r²SCAN+D3(BJ) predicts that C10H12N4O5S in P1, #1 has an enthalpy of formation of -0.41 eV per atom.
r2SCAN gives Co1 F6 Na2 in Fm-3m, #225 an enthalpy of formation of -2.32 eV per atom.
PBEsol gives Cl6 Nb1 V1 in Fm-3m, #225 an enthalpy of formation of -1.14 eV per atom.
optB88-vdW predicts that Co1 Ga1 Hf1 Pd1 in F-43m, #216 (remark: doubtful: it includes the strain energy of another functional's geometry) has an enthalpy of formation of -0.53 eV per atom.
PET-OMat-S (machine-learned potential) gives Au1 P1 Ru1 in F-43m, #216 an enthalpy of formation of 0.05 eV per atom.
PBEsol predicts that AuAg4 in Immm has an enthalpy of formation of -0.03 eV per atom.
HSE06 predicts that H6 Sr2 Zn1 in P-3m1, #164 (remark: doubtful: it includes the strain energy of another functional's geometry) has an enthalpy of formation of -0.38 eV per atom.
MACE-MPA-0 (machine-learned potential) gives C1 Ge3 Sn1 in Imm2, #44 an enthalpy of formation of 0.38 eV per atom.